Simulation summary

GaBP2 (P3m1), +2% uniaxial strain along [0001] / vdW-DF-C09 / calculated smallest direct gap 1.092 eV
KMgAs (P4/nmm), -3% biaxial strain in the (100) plane / PW91 / volume 26.3 Å³/atom
Mg2Zn3O5 (R3m), at 6 GPa / DFT (PBE) / electron effective mass 0.23 m_e
Sn7Si (P-43m) / r²SCAN+rVV10 (remark: doubtful) / Vickers hardness (empirical estimate) 3.179 GPa / longitudinal speed of sound in a polycrystal 3.780 km/s / transverse speed of sound in a polycrystal 1.970 km/s / elastic Debye temperature 204.8 K
TlGaSb2 (P4/mmm) / DFT (PBE) (remark: doubtful) / mean Fermi velocity 9.024 10⁵ m/s
Ag2CuSn (P3m1), at 10 GPa / vdW-DF-C09 / density of states within about 0.2 eV of the Fermi level 0.281 states/eV per atom
In4AlP2Sb3 (Imm2), +1% biaxial strain in the (001) plane, other dimensions held / PBE0 / calculated smallest direct gap 1.095 eV
SrBaZr2O6 (P4/mmm), +1.5% uniaxial strain along [100], other dimensions held / PBE0@PBE / calculated band gap 5.75 eV
PbGe3 (P3m1) / DFT-LDA / bulk modulus 57 GPa
BaFe2TiO6 (R3), +2% uniaxial strain along [0001] / DFT (PBEsol) / hole mass (harmonic mean over directions) 1.618 m_e / largest spin moment on one atom 3.626 μB / energy relative to the unstrained cell 2.320 meV/atom / uniaxial stress, positive in tension 3.416 GPa
Ga2PAs (P3m1), +0.8% biaxial strain in the (0001) plane / GW (G0W0@PBE) / calculated smallest direct gap 1.262 eV [lab value: GaP0.5As0.5 (alloy, F-43m): smallest direct gap = 2.04 eV (polycrystal, 1e+17 carriers per cm³, 300 K, electroreflectance)]
LiAgFeTe2 (C2/m), at 6 GPa / SCAN (remark: not the ground state) / magnetic moment 0.61 μB/atom